| compound | symmetry | case | functional | result | experimental value |
|---|---|---|---|---|---|
| W2MoS5Se | - | sheet, -0.5% uniaxial strain along a shortest lattice vector | HSE06@PBE | calculated smallest valence-to-conduction band gap at the same k-point 2.318 eV | - |
| trigonal SnPBr | P3m1 | P = 2 GPa | r2SCAN+rVV10 | atomic volume 25.2 A^3/atom | - |
| corundum-type Ga2O3 | - | -0.5% (0001) biaxial strain | PBE | lattice parameter a 5.040 angstrom; c lattice constant 13.69 angstrom; D_calc 6.199 g/cm³; average nearest-neighbor distance 1.949 angstrom; shortest O–X distance (X in the first shell) 1.949 angstrom; longest O–X distance (X = first-shell neighbor) 2.104 angstrom | unstrained Ga2O3 (alpha, R-3c): density 6.44 g/cm³; unstrained Ga2O3 (α, D5_1 type, R-3c): a = 4.96, c = 13.42 Å |
| orthorhombic GaInSeTe | Fmmm | under uniaxial strain of +3.6% in the [100] direction | r2SCAN | calculated smallest valence-to-conduction band gap at the same k-point 0.149 eV | - |
| monoclinic Ag8YK | C2/m | -1.5% (001) biaxial strain | PBE | lattice parameter a 13.52 angstrom; lattice parameter b 4.456 angstrom; c lattice constant 7.938 angstrom; D_calc 7.213 g/cm³; average nearest-neighbor distance 2.864 angstrom; shortest Y–X distance (X in the first shell) 3.063 angstrom | - |
| tetragonal TiZrLaKO6 | I-4 | +1.5% (001) biaxial strain | r2SCAN | strain energy 5.177 meV/atom; ⟨σ∥⟩ (tension positive) 4.484 GPa | - |
| cubic Ga4MgCdO8 | F-43m | -1% (001) biaxial strain | PBEsol | electron effective mass 0.24 m_0 | - |
| trigonal CrZrHfN3 | P3m1 | - | PBE | lattice parameter a 3.181 angstrom; c lattice constant 7.432 angstrom; D_calc 9.273 g/cm³; average nearest-neighbor distance 2.184 angstrom | - |